Calculations on a C atom (in C9H24HfN3; bonded to 3 H and N; one of 3 alike) of the adsorbed product of the step O-H* + Hf(NEtMe)4 → O-Hf(NEtMe)3* + HNEtMe on α-cristobalite SiO2(101) slab with single (Q3) silanols at a coverage of 4.9 nm⁻² (coverage 0.61 per nm²) with r2SCAN on r2SCAN+rVV10 geometries (remark: the product may have lower forms) yield a Bader charge of C (ground state) of 0.36 e, a Bader charge of C (with the core hole, counting its charge) of -0.79 e, an adsorbate's gain of Bader electrons with the core hole (which overstates the charge transfer) of 0.09 and a range of the initial-state C 1s shifts over the like atoms (highest less lowest) of 0.34 eV.
With r2SCAN + Boltzmann transport with a constant relaxation time, we obtain for BaPd2As2 (P4/mmm) (r2SCAN structure) (remark: this method missed its lab check on Hall coefficients for a constant mean free path) an ordinary weak-field Hall coefficient at 295 K (negative if electron-like) (field along a) of 2.51 ×10⁻¹⁰ m³/C, an ordinary weak-field Hall coefficient at 295 K (negative if electron-like) (field along c) of -0.659 ×10⁻¹⁰ m³/C and an ordinary weak-field Hall coefficient at 295 K (negative if electron-like) (averaged over directions) of 1.45 ×10⁻¹⁰ m³/C.